Computed values

formula; system; functional; remark; ε(+2/+1) − E_VBM, a-In₂O₃ [eV]
an In vacancy with added H near the interface of amorphous HfO2 on amorphous In2O3; 3.0 Å into the amorphous In2O3 from interface 1; DFT-HSE06; "one site in one model; a metastable level; the glass itself may hold the carrier; includes a wider rearrangement of the stack; its depth differs with its charge; this method missed its lab check"; 1.54